{"formula": "pristine TiN (100) facet", "case": "surface Ti atom (bonded to 5 N, and to C of the adsorbate; 0.1 Å above the adsorbate-free surface's top heavy atom) beside intact adsorbed pyridine, at a coverage of 0.86/nm²", "xc": "r²SCAN ΔSCF on r²SCAN+rVV10 geometries", "remark": "its lab check passed, but had no case like this; its calibration, in a metal, may not carry over", "binding energy of the Ti 2p3/2 photoemission line (zero at the Fermi level, calibrated using one measured line) [eV]": 455.02}
{"formula": "(010)-oriented monoclinic ZrO2 between two (001)-oriented TiN electrodes with O added at an areal density of 5.5 nm⁻²", "case": "Ti atom (bonded to 3 O at 1.88 to 2.54 Å and 4 N at 1.97 to 2.38 Å; 2.4 Å from the defect's centre; in the electrode's outer plane) at an N vacancy (in the electrode's outer plane) in a stack", "xc": "r²SCAN ΔSCF", "remark": "atoms' shifts narrowly missed their lab check; one small model of the interface; includes a wider rearrangement of the stack; atoms move off their sites", "titanium 2p3/2 photoelectron binding energy Eb below the Fermi level, calibrated to one experimental reference line [eV]": 456.13, "ΔBE of Ti 2p (reference: mean line inside the electrode, defect absent) [eV]": 1.09}
{"formula": "bare C54-TiSi2(001)", "case": "surface Ti atom (bonded to H and 8 Si; level with the adsorbate-free surface's top heavy atom) beside reacted GeH4 (split into GeH3 (on Si and Ti) and H (on Si and Ti)), coverage 0.64 per nm²", "xc": "r²SCAN ΔSCF on r²SCAN+rVV10 geometries", "remark": "its lab check passed, but had no case like this; the thin slab distorts; the surface is metastable, as it has a lower form; its calibration, in a metal, may not carry over; other products may be lower", "binding energy of the Ti 2p3/2 photoemission line (zero at the Fermi level, calibrated using one measured line) [eV]": 453.89}
{"formula": "amorphous HfO2 and amorphous SiO2 between TiN(001) electrodes with 1.7 more O per nm²", "case": "Ti atom (bonded to 4 N at 1.98 to 2.11 Å and 1 O at 2.22 Å; 3.4 Å from the defect's centre; in the electrode's outer plane against the amorphous HfO2) at Al on N's site (2.3 Å into the amorphous HfO2 from the electrode's outer plane) in a stack", "xc": "PBEsol ΔSCF on r²SCAN geometries", "remark": "atoms' shifts narrowly missed their lab check; one small model of the interface; includes a wider rearrangement of the stack; atoms move off their sites", "titanium 2p3/2 photoelectron binding energy Eb below the Fermi level, calibrated to one experimental reference line [eV]": 455.37, "ΔBE of Ti 2p (reference: mean line inside the electrode, defect absent) [eV]": -0.21, "ΔE_init(Ti 2p) relative to the mean binding energy inside the electrode of the defect-free cell [eV]": -0.19, "contribution of final-state effects to the titanium 2p XPS shift from the mean peak position inside the electrode of the defect-free system [eV]": -0.02}
{"formula": "(001)-oriented anatase TiO2 after surface hydroxylation (4.7 × 10¹⁴ terminal OH groups/cm²)", "case": "surface Ti atom (bonded to 5 O, and to O of the adsorbate; 1.5 Å below the adsorbate-free surface's top heavy atom) beside the adsorbed product of the step O-TiCl3* + H2O → O-TiCl2(OH)* + HCl (earlier: TiCl4 binds at O-H and loses Cl as HCl), at a coverage of 0.78/nm²", "xc": "r²SCAN ΔSCF on r²SCAN+rVV10 geometries", "remark": "its lab check passed, but had no case like this; the real surface's full reconstruction is left out; its calibration, in a metal, may not carry over; the product may have lower forms; less sure for a transition metal in a compound", "Ti 2p3/2 XPS binding energy referred to the vacuum level of the surface before adsorption and calibrated to a single measured peak [eV]": 463.57}
{"formula": "bare Mo(110)", "case": "Ti atom (bonded to 4 Cl, and to 2 Mo of the surface) of intact adsorbed TiCl4, coverage 0.89 per nm²", "xc": "r²SCAN ΔSCF on r²SCAN+rVV10 geometries", "remark": "its lab check passed, but had no case like this; partly dissociated, with a bond stretched by over 18%; its calibration, in a metal, may not carry over; at best metastable, as a reacted form is lower; less sure for a transition metal in a compound", "binding energy of the Ti 2p3/2 photoemission line (zero at the Fermi level, calibrated using one measured line) [eV]": 454.14}
{"formula": "pristine RuAl (110) facet", "case": "Ti atom (bonded to 4 I, and to 2 Ru and 2 Al of the surface) of intact adsorbed TiI4, at a coverage of 1.00/nm²", "xc": "r²SCAN ΔSCF on r²SCAN+rVV10 geometries", "remark": "its lab check passed, but had no case like this; partly dissociated, with a bond stretched by over 18%; its calibration, in a metal, may not carry over; at best metastable, as a reacted form is lower; less sure for a transition metal in a compound", "binding energy of the Ti 2p3/2 photoemission line (zero at the Fermi level, calibrated using one measured line) [eV]": 454.38}
{"formula": "(101) surface of α-cristobalite SiO2 with a single-silanol density of 4.9 nm⁻²", "case": "Ti atom (in Cl3H2HfO3Ti; bonded to 2 O and 3 Cl) of the adsorbed product of the step Hf-O-H* + TiCl4 → Hf-O-TiCl3* + HCl (earlier: HfCl4 binds at O-H and loses Cl as HCl, then H2O replaces the grafted group's Cl with OH, releasing HCl (three times)), at a coverage of 0.61/nm²", "xc": "r²SCAN ΔSCF on r²SCAN+rVV10 geometries", "remark": "its lab check passed, but had no case like this; its calibration, in a metal, may not carry over; the product may have lower forms; less sure for a transition metal in a compound", "Ti 2p3/2 XPS binding energy referred to the vacuum level of the surface before adsorption and calibrated to a single measured peak [eV]": 463.92}